Calculated properties

AlF6Y in #225 was studied in PBEsol, where its mean electron mass equals 0.61 m_e. Within PET-OMat-S (machine-learned potential), Al2InNP2 in #156 is found to have a lowest optical phonon at the zone centre (negative if imaginary) of 72.10 cm⁻¹. Al2SrTe4 in #97 (-2.25% biaxial strain in the (001) plane) was studied in r²SCAN-L, where its volume equals 32 Å³/atom. Within r²SCAN, Cd2Hg2MgS5 in #160 is found to have an energy of formation of -0.7 eV/atom.